Computed values

We ran WC on SrCd2P2 (P-3m1) (remark: doubtful: it includes the strain energy of another functional's geometry) and found that its enthalpy of formation is -0.6 eV/atom.

When Ga2Au3Ni3 (Pmmm, orthorhombic) is calculated with DFT-PBEsol, the atomic volume is 14 Å³/atom.

When MnTiVSe4 (Cm) (spins parallel) is calculated with WC (remark: doubtful: the cell may not be fully relaxed), the atomic volume is 19 Å³/atom.

We ran DFT (LDA) on PtZrGe2 (P4/nmm, tetragonal) and found that its D(E) averaged from about 0.2 eV below to about 0.2 eV above E_F is 0.466 states/eV per atom.

When Zn2CuPdLa4 (P-6m2, hexagonal) is calculated with vdW-DF2, the calculated bandgap energy is 0.0 eV.

We ran DFT-PBEsol on SrCuSb (P4/nmm) (on the lattice of SrCuBi) and found that its average nearest-neighbour interatomic distance is 2.902 Å and its mean bond length between the Sb site and its 4 nearest neighbours is 2.764 Å.

We ran HISS on ZrSO (Pnma, orthorhombic) and found that its calculated direct band gap is 3.631 eV and its directional harmonic mean hole mass ⟨1/m_h*⟩⁻¹ is 0.752 m_e.

We ran DFT (r2SCAN) on ordered In0.5Al0.5P0.5As0.5 (Pmn21, orthorhombic) and found that its calculated bandgap energy is 1.8 eV.

When InF3 (R-3c) (-3% biaxial strain in the (0001) plane) is calculated with DFT (LDA) (remark: doubtful), the directional harmonic mean hole mass ⟨1/m_h*⟩⁻¹ is 4.576 m_e.

When Sc4PSeS2 (P2/m) is calculated with DFT (r2SCAN), the atomic volume is 19 Å³/atom.

When La3Te4 (I-43d) is calculated with DFT (LDA), the D(E) averaged from about 0.4 eV below to about 0.4 eV above E_F is 0.726 states/eV per atom.

We ran DFT (r2SCAN) on HgAg2GeS2Te2 (Aem2, orthorhombic) and found that its cell length a is 8.647 Å, its b-axis lattice constant is 8.803 Å, its lattice parameter c is 11.58 Å, its density is 6.090 g/cm3 and its average nearest-neighbour interatomic distance is 2.477 Å.

When MnB4 (manganese tetraboride) (Pnnm, orthorhombic) ((100) plane strained biaxially by +3%, remaining dimensions unchanged) is calculated with DFT (r2SCAN), the D(E) averaged from about 0.2 eV below to about 0.2 eV above E_F is 0.109 states/eV per atom, the spin polarisation of the electronic states near the Fermi level is 1.94 % and the maximum spin magnetic moment on a single atom is 0.821 Bohr magnetons.

When Ti2FeSi2 (C2/m, monoclinic) (biaxially strained by -3% in the (001) plane) is calculated with DFT-PBEsol (remark: doubtful: two programs disagree under PBEsol), the extinction coefficient at 589 nm is 2.966.

When NiWO4 (P2/c) (at 4 GPa) is calculated with DFT (r2SCAN) (remark: doubtful), the directional harmonic mean hole mass ⟨1/m_h*⟩⁻¹ is 1.677 m_e.

We ran DFT-PBEsol on SrLi2GeSe4 (I-42m, tetragonal) (at a pressure of 1.5 GPa) and found that its strong-absorption onset (α = 10 μm⁻¹) is 2.741 eV, its spectral reflectance at 589 nm is 25.36 %, its refractive index at a wavelength of 589 nm is 3.029, its extinction coefficient at 589 nm is 0.027, its refractive index at a wavelength of 193 nm is 1.976 and its extinction coefficient at 193 nm is 2.042.